KMnNpTe3 (space group #11) | r2SCAN+rVV10 | electron effective mass: 3.10 m_e